Calculated properties

Crystal; System; Method; Remark; Enthalpy relative to the separated reactants at 298 K [kJ mol⁻¹]
entrance-channel complex of the gas-phase RhCl₃ + SiH₃ → RhCl₂ + SiH₃Cl abstraction; doublet spin state; r2SCAN-D4//ωB97X-D3(BJ); "not checked against measurements; a ground state's spin is unsure"; -278.2
gas-phase adduct of GaF₃ with N₂H₄ preceding protonolysis to Ga(NH₂NH)F₂ and HF; total electron spin 0; PBE0-D3(BJ)//ωB97X-D3(BJ); not checked against measurements; -161.0
an intermediate of the gas-phase ligand exchange In(CH3)3 + Al(CH3)2Cl → In(CH3)2Cl + Al(CH3)3; singlet, with both the old and the new bonds; PBE0-D3(BJ)//ωB97X-D3(BJ); not checked against measurements; -85.3
the product complex of the gas-phase protolysis WH2Cp2 + HI → WH2CpI + CpH; singlet; PBE0-D3(BJ)//ωB97X-D3(BJ); not checked against measurements; -38.2
reactant complex (RC) for the insertion reaction NbCl₅ + SiH₂ → Nb(SiH₂Cl)Cl₄ in the gas phase; total electron spin 0; r2SCAN-D4//ωB97X-D3(BJ); not checked against measurements; -123.4
gas-phase adduct of WOF₄ with CH₃OH preceding protonolysis to WO(CH₃O)F₃ and HF; total electron spin 0; PW6B95-D3(BJ)//ωB97X-D3(BJ); not checked against measurements; -82.8
encounter complex for gas-phase conversion of Ni(CH₂CHCH₂)₂ and Zn(C₂H₅)₂ into Ni(CH₂CHCH₂)(C₂H₅) and Zn(CH₂CHCH₂)(C₂H₅) by ligand exchange; total electron spin 0; PW6B95-D3(BJ)//ωB97X-D3(BJ); not checked against measurements; -16.1
the product complex of the gas-phase protolysis Ir(CH2CHCH2)(CO)3 + HCl → IrCl(CO)3 + CH3CHCH2; singlet; r2SCAN-D4//ωB97X-D3(BJ); not checked against measurements; -93.7
the product complex of the gas-phase silylation Ir(EtCp)(chd) + SiH4 → Ir(SiH3)(chd) + EtCpH; "singlet; EtCpH: 1-ethylcyclopentadiene, chd: 1,3-cyclohexadiene"; PW6B95-D3(BJ)//ωB97X-D3(BJ); not checked against measurements; -17.8
the reactant complex of the gas-phase oxidative addition MoCp(CO)(NO) + HI → MoHCpI(CO)(NO); singlet; r2SCAN-D4//ωB97X-D3(BJ) (ωB97X-V for some structures); not checked against measurements; -98.9
product complex for the gas-phase ligand-exchange reaction CuCl + SiH₂I₂ → CuI + SiH₂ClI; total electron spin 0; r2SCAN-D4//ωB97X-D3(BJ); not checked against measurements; -161.6
reactant complex (RC) for the insertion reaction IrCl(CO)₃ + SiCl₂ → Ir(SiCl₃)(CO)₃ in the gas phase; total electron spin 0; r2SCAN-D4//ωB97X-D3(BJ); not checked against measurements; -109.2
reactant complex of the gas-phase reaction Hf(CH3O)3Cp + SiH3NHSiH3 → Hf(N(SiH3)2)(CH3O)2Cp + CH3OH; "singlet; second reactant: a molecular model of an imide bridge; surface modeled: silicon nitride"; r2SCAN-D4//ωB97X-D3(BJ); not checked against measurements; -32.1
the product complex of the gas-phase ligand exchange SiF4 + Al(CH3)3 → SiF3CH3 + Al(CH3)2F; singlet; r2SCAN-D4//ωB97X-D3(BJ); not checked against measurements; -117.5
encounter complex for gas-phase conversion of WOF₄ and SiH₂Cl₂ into WOClF₃ and SiH₂ClF by ligand exchange; total electron spin 0; PBE0-D3(BJ)//ωB97X-D3(BJ); not checked against measurements; -24.5
an intermediate of the gas-phase ligand exchange TaCl5 + Al(N(CH3)2)3 → Ta(N(CH3)2)Cl4 + Al(N(CH3)2)2Cl; singlet, with both the old and the new bonds; PW6B95-D3(BJ)//ωB97X-D3(BJ); not checked against measurements; -152.7
product complex for the gas-phase ligand-exchange reaction SiH₂I₂ + Al(CH₃)₃ → SiH₂ICH₃ + Al(CH₃)₂I; total electron spin 0; r2SCAN-D4//ωB97X-D3(BJ); not checked against measurements; -125.9
product complex of the gas-phase protolysis Rh(cod)Cp + CH3OH → Rh(CH3O)(cod) + CpH; "singlet; cod: 1,5-cyclooctadiene"; ωB97M-V//ωB97X-D3(BJ); not checked against measurements; 86.9
Mo(CO)₅···SiF(OH)(OSiH₃)₂ precursor complex en route to MoH(OSiF(OSiH₃)₂)(CO)₅ in the gas phase; "singlet; second reactant: a molecular model of a silanol beside a fluoride; surface modeled: silica"; PBE0-D3(BJ)//ωB97X-D3(BJ); not checked against measurements; -85.7
reactant complex of the gas-phase abstraction Cu(iPr-amd) + Cl → Cu(CH3CH(CH2)NC(CH3)NCH(CH3)CH3) + HCl; "doublet; iPr-amd: N,N'-diisopropylacetamidinate"; PW6B95-D3(BJ)//ωB97X-D3(BJ); not checked against measurements; -331.6
reactant complex of the gas-phase reaction HfCpCl3 + Si(NH2)4 → Hf(NH2)Cl3 + Si(NH2)3(cyclo[CHCHCHCHCH]); "singlet; second reactant: a molecular model of an amino group; surface modeled: silicon nitride"; PW6B95-D3(BJ)//ωB97X-D3(BJ); not checked against measurements; -79.5
reactant complex of the gas-phase protolysis Ir(EtCp)(cod) + HI → Ir(cod)I + EtCpH; "singlet; EtCpH: 1-ethylcyclopentadiene, cod: 1,5-cyclooctadiene"; ωB97M-V//ωB97X-D3(BJ); not checked against measurements; -26.3
encounter complex for gas-phase conversion of Al(CH₃)₂Cl and Zn(C₂H₅)₂ into Al(C₂H₅)(CH₃)Cl and Zn(C₂H₅)(CH₃) by ligand exchange; total electron spin 0; ωB97M-V//ωB97X-D3(BJ); not checked against measurements; -61.1
product complex of the gas-phase silylation NiCp2 + SiH4 → Ni(SiH3)Cp + CpH; triplet state; PBE0-D3(BJ)//ωB97X-D3(BJ); not checked against measurements; 98.2